Cu2CdSiO2Te2 (C2, monoclinic); DFT (r2SCAN); hole effective mass (harmonic mean over directions) 0.853 mₑ; 50th-percentile optical transition energy 4.095 eV
C12H8O2S (C2/c), at 1 GPa; SCC-DFTB+LJ (tight binding) (remark: doubtful); hole effective mass (harmonic mean over directions) 8.977 mₑ
Al2Se3S2 (Cm, monoclinic), uniaxially strained by -1% along [010]; r²SCAN+D3(BJ) (remark: doubtful); hole effective mass (harmonic mean over directions) 2.343 mₑ
La2YCu3O6 (C2/m), +3% biaxial strain in the (001) plane, other dimensions held; DFT-LDA; hole effective mass (harmonic mean over directions) 1.726 mₑ
Ca2ZnS3 (P-3m1, trigonal); MN15-L; hole effective mass (harmonic mean over directions) 0.647 mₑ
SrZrSeO6 (P312, trigonal); DFT (r2SCAN); hole effective mass (harmonic mean over directions) 4.762 mₑ
vacancy-ordered double perovskite caesium hexachloroplatinate, [110] axis strained by +1.6%, remaining dimensions unchanged; vdW-DF3-opt1 (remark: doubtful); hole effective mass (harmonic mean over directions) 3.140 mₑ
C2H8MgN2O4S2 (P21/c), at 8 GPa; r²SCAN+D3(BJ) (remark: doubtful); hole effective mass (harmonic mean over directions) 3.369 mₑ
BaAl2PbO6 (R-3); DFT (PBEsol); hole effective mass (harmonic mean over directions) 1.587 mₑ
lithium cyanide (LiCN) (Pnma, orthorhombic); hybrid DFT (HSE06) (remark: doubtful); hole effective mass (harmonic mean over directions) 4.532 mₑ
LiIn5S4Se4 (P-42m, tetragonal), uniaxially strained by +2% along [110]; DFT (PBEsol); hole effective mass (harmonic mean over directions) 0.377 mₑ; E_strain 1.653 meV per atom; axial stress under uniaxial loading (tensile positive) 1.113 GPa
C2F3N (P21/c, monoclinic), pressure: 1.5 GPa; rVV10 (remark: doubtful: the cell isn't fully relaxed); hole effective mass (harmonic mean over directions) 4.858 mₑ